BrFPd (P3m1) by r2SCAN+rVV10 -> net spin moment 0.00 Bohr magnetons per atom
Na2TiOBr4 (Imm2) by r²SCAN -> static relative permittivity 7.7
PbZrS3 (Pnma), temperature: 300 by Boltzmann equation in PET-MAD, on a structure that the potential relaxed and DFT didn't -> off-diagonal share of the lattice thermal conductivity at room temperature in an MLIP-based BTE calculation 32 %, fractional four-phonon scattering rate Γ4/Γ_tot of heat-carrying phonons at room temperature from the Boltzmann transport equation (BTE) using an ML interatomic potential 20 %, Λ at κ_cum/κL = 0.5 (MLP-based phonon BTE, 300 K) 2.7 nm
lanthanum calcium oxyborate (Cm) by DD-r2SCANH with spin-orbit coupling -> offset of the lowest direct gap above the band gap computed with DD-r²SCANH 0.00 eV
InOOH-type scandium oxyhydroxide by r²SCAN -> high-frequency dielectric constant 3.82, min. optical phonon freq. (Γ point) 164 cm-1, ω_max(Γ) with LO–TO splitting 3216 cm-1, mean wavenumber of the polar vibrational modes 323 cm-1
ScSBr (Pmmn), gap: G0W0, wavelength: 589, thickness: 500 by r2SCAN with independent particles and G0W0's gap -> spread of the absorption onset energy E_onset between polarisations 0.40 eV, α(589 nm) 0.00 per μm, ε∞ (IPA) 4.51, Abbe no. 17.7
AsHgO₃ (P3̄1m) by r²SCAN -> conduction-band density of states effective mass 0.23 m₀, minimum directional electron effective mass 0.15 m₀, maximum directional electron effective mass 0.29 m₀, splitting between the lowest and next conduction bands at the conduction band minimum 3.77 eV, hole density-of-states effective mass 1.63 m₀, minimum eigenvalue of the hole effective-mass tensor 0.37 m₀
GaLiPt₂ (Fm3̄m) by GGA-PBE -> formation energy per atom -0.71 eV atom⁻¹
chalcopyrite copper iron selenide by r²SCAN -> electron band mass 1.88 m₀
BeH₃Na (R3̄c) by HSE -> formation energy per atom -0.09 eV atom⁻¹
Cl₅Cs₂LiTl₂ (I4̄m2) by r2SCAN+rVV10 -> mass per unit volume 5.01 g/cm3, formation energy ΔEcp relative to the most competing phases 24 meV/atom, crystal binding energy relative to isolated atoms 3.27 eV atom⁻¹
tetragonal silver iodide by HSE -> computed energy band gap 2.43 eV [measured: AgI (cubic): band gap 2.8 eV]
AgSe₂Y (P3m1) by HSE -> net spin moment 0.00 Bohr magnetons per atom
C₂LaRh (Amm2) by r²SCAN -> V/N 15.1 Å³ per atom
BiCaI (P4/nmm) by optB86b-vdW -> net spin moment 0.00 Bohr magnetons per atom
BBeFeLa (Pc) by r2SCAN+rVV10 -> formation energy per atom -0.03 eV atom⁻¹